Computed values

## gas-phase dissociative electron attachment e⁻ + GaCl(NMe3) → GaCl⁻ + NMe3
PBE0-D3(BJ)//ωB97X-D3(BJ) results
remark: not checked against measurements
thermochemical threshold energy at 0 K: 0.32 eV

## one Ru atom on free-standing monolayer 1H-MoS2 with O in place of both S atoms of one column
r2SCAN+rVV10 results
remark: this method missed its lab check; a site away from the opening is lower
binding energy (at its deepest site, against the free atom, positive if bound): 2.49 eV
energy relative to bulk Ru (at its deepest site): 4.18 eV
energy relative to an adatom on the pristine sheet (at its deepest site): 0.36 eV

## 3C-silicon carbide, Pb<sub>C</sub> center, neutral defects at 1e20 cm⁻³
PBEsol (partly with r2SCAN force constants) + T-matrix and Boltzmann transport results
remark: the same calculation in r2SCAN missed its lab check
lattice thermal conductivity at 300 K (free paths limited by boundaries to 20 nm): 27.9 W/(m K)
lattice thermal conductivity at 300 K (free paths limited by boundaries to 100 nm): 58.9 W/(m K)
lattice thermal conductivity at 300 K (free paths limited by boundaries to 1000 nm): 90.4 W/(m K)

## aqueous cleavage of the Si-Si bond of SiH2(OH)-SiH2BH3⁻ (a cluster model of boron-doped silicon) by OH⁻, microsolvated by 3 extra waters, 1 mol/L etchant, associative route
PBE0-D3(BJ)/SMD//B3LYP-D4 results
remark: this method missed its lab check; the change with temperature is unreliable; continuum solvation is poor at so high a charge; B3LYP-D4 and ωB97M-V disagree, so the saddle may be misplaced
log10 of the Eyring rate per bond in s⁻¹ (80 °C, 1 mol/L of etchant): -2.7